DFT results

Crystal  Symmetry  Functional  Volume [Å³/atom]
Li₂Sm₂Si₃  No. 63  DFT-r2SCAN  19.2